Within PET-OMat-S (machine-learned potential), Ir on the Pt site (next to 8 Pt and 4 V) in V2Pt3 [I4/mmm] (1 in 15) is found to have a substitutional energy of 0.2 eV. Within DFT-r2SCAN, CdHgSSe [Pm] is found to have a calculated largest energy gap near the Fermi level of 0.299 eV and a calculated electronic gap between occupied and empty levels of 0.299 eV. V2Cr3MoMn6 [I4mm] was studied in SevenNet-l3i5 (machine-learned potential), where its aggregate shear-wave velocity V_S equals 3.171 km s⁻¹ and its Debye temperature derived from elastic moduli equals 466.2 K. The (010) surface of Y2IrNi [P21/m] (8.1 Å film) was studied in TM (remark: doubtful: it includes the strain energy of another functional's geometry), where its surface energy equals 1.7 J/m2. Within DFT-HSE06, Ca substituting for Sr in SrH2O2 [Pnma] (1 in 8) is found to have a unit cell dimension a of 9.996 Å, a unit cell dimension b of 3.897 Å, a length of lattice vector c of 6.025 Å, a mean dopant–neighbour distance over the 11 closest atoms of 2.576 Å and a relative change in volume per atom of -1.081 %. The (11-20) surface of CuInO3 [R3m] (10.2 Å film) was studied in DFT-HSE06 (remark: doubtful: the cells may differ in a second way, such as a distortion that only some of them made, so their differences needn't come from the stated change), where its calculated lowest direct bandgap equals 1.595 eV. Within PET-OMat-S (machine-learned potential), MnCo5Ga2 [I4/mmm] is found to have an enthalpy of formation of -0.1 eV/atom. MgScGa [P63/mmc] was studied in SCAN+rVV10 (remark: doubtful: it includes the strain energy of another functional's geometry), where its enthalpy of formation equals -0.5 eV/atom. A (001)-oriented surface of W4Mo4Cr [Fmmm] (13.2 Å film) was studied in DFT-HSE06, where its calculated electronic band gap equals 0.0 eV. Within DFT-HSE06, Te on the S site (site 2 of 3) in orthorhombic Cu3AsS4 (1 in 16) (remark: doubtful: the result may owe much to the strain of another method's geometry) is found to have a calculated electronic gap between occupied and empty levels of 0.692 eV. RhPtGe2 [Pmn2_1] was studied in DFT-r2SCAN, where its atomic volume equals 16 Å³/atom. Within SG4, HfNb2Si2 [P4/mbm] (remark: doubtful: it includes the strain energy of another functional's geometry) is found to have an enthalpy of formation of -0.9 eV/atom. Pd on the Rh site in RhPtGe [F-43m] (1 in 8) was studied in DFT-HSE06, where its substitutional energy equals 0.0 eV. Within r2SCAN+rVV10, Al on the Zn site in Mg3Cd3Zn2O8 [C2/m] (1 in 4) is found to have a calculated largest energy gap near the Fermi level of 1.668 eV and a calculated electronic gap between occupied and empty levels of 0.000 eV. The (11-20) surface of SrNi2F6 [P-31m] (10.4 Å film) was studied in optPBE-vdW, where its magnetization M equals 0.4 μ_B/atom. Within r2SCAN+rVV10, Cr substituting for Mo in V2WMoTe8 [P3m1] (1 in 4) (remark: doubtful) is found to have a total magnetic moment per cell of 8.009 μ_B and a largest atomic spin magnetic moment of 2.484 μ_B. A neutral Sc vacancy in ScMn2Al5 [I4/mmm] (32-atom cell, from the pure elements) was studied in DFT-r2SCAN, where its E_f equals 2.7 eV. Zr2Ru3NiSi2Ge [Amm2] was studied in DFT (LDA), where its N(E) within ~0.4 eV of E_F equals 0.624 states/eV per atom. Within DFT-HSE06, a neutral vacant Se site (site 5 of 8) in Pb4Cd3SnSe8 [Pm] (32-atom cell) is found to have a calculated largest energy gap near the Fermi level of 0.816 eV and a calculated electronic gap between occupied and empty levels of 0.816 eV. Within DFT-PBEsol, Ta6FeAlGa [P-6] (remark: doubtful: the cell and its end members may not have kept one structure) is found to have a formation energy referenced to the P-62m phases of Ta6FeAl2 and Ta6FeGa2 of -0.033 meV/atom. A (110)-oriented surface of MgScCu2 [Fm-3m] (8.9 Å film) was studied in r2SCAN+D3(BJ), where its surface energy equals 1.6 J/m2. Within DFT-r2SCAN, the (110) surface of Y2PtAg [P4/mmm] (7.4 Å film) is found to have a surface energy of 1.1 J/m2. Within vdW-DF-cx, a (110)-oriented surface of LiMoOsAl [F-43m] (10.6 Å film) (remark: doubtful: it includes the strain energy of another functional's geometry) is found to have a surface energy of 2.7 J/m2. Within DFT-r2SCAN, As substituting for Sn in Nb6FeSn2 [P31m] (1 in 6) is found to have a substitutional energy of -1.5 eV. A (11-20)-oriented surface of ZnInPS [R3m] (4.0 Å film) was studied in DFT-r2SCAN, where its E_vac − E_VBM equals 5.9 eV. Cd substituting for Sb (site 2 of 3) in Ba2Rh3PdSb4 [C222] (1 in 12) was studied in SG4, where its N(E) within ~0.4 eV of E_F equals 0.670 states/eV per atom. A (001)-oriented surface of pyroxene-type BiGaO3 (5.0 Å film) was studied in vdW-DF, where its E_vac − E_VBM equals 5.0 eV. A neutral vacant In site in La2ZnIn [P4/mmm] (32-atom cell, from the pure elements) was studied in DFT-HSE06 (remark: doubtful: it includes the strain energy of another functional's geometry), where its E_f equals 1.7 eV. CaCu2As2 [P-3m1] was studied in DFT (LDA), where its N(E) within ~0.2 eV of E_F equals 0.610 states/eV per atom. Mg3Pt3In2 [P6_3/mcm] was studied in r2SCAN-L, where its N(E) within ~0.4 eV of E_F equals 0.357 states/eV per atom. Within DFT-r2SCAN, In on the Sn site (site 3 of 4) in ordered Sn0.5Ge0.5Te [Cm] (1 in 12) is found to have a substitutional energy of 0.0 eV. Within DFT-PBEsol, Ta4Nb2V [P2_1/m] is found to have a ρ of 13.44 g/cc, an average nearest-neighbor distance ⟨d_NN⟩ of 2.745 Å, a unit cell dimension a of 7.048 Å, a unit cell dimension b of 4.578 Å, a length of lattice vector c of 7.943 Å and a lattice angle β of the conventional cell of 112.1 degrees.